Computed values

Crystal, Symmetry, Theory, Result, measured
orthorhombic lanthanum rhodium germanide (LaRhGe2), Cmcm, DFT-r2SCAN, elastic constant (C11) 158 GPa; elastic constant (C12) 74.2 GPa; elastic constant (C13) 63.5 GPa; elastic constant (C22) 186 GPa; elastic constant (C23) 91.9 GPa; elastic constant (C33) 168 GPa, -
Ba3MgRuIrO9, P-3m1, DFT-r2SCAN, hole mass (in the ab plane) 5.5 m_e, -
ordoñezite (ZnSb2O6), -, DFT-r2SCAN, energy above hull 0.0 meV/atom; cohesive energy 4.23 eV/atom; density 6.60 g/cm³; formation energy with spin-orbit coupling -1.595 eV/atom, "density = 6.73 g/cm³ (ordoñezite, calculated from X-ray cell)"
Al5Ge, Cmmm, DFT-r2SCAN, permittivity at 633 nm (ε1) -61; permittivity at 633 nm (ε2) 34, -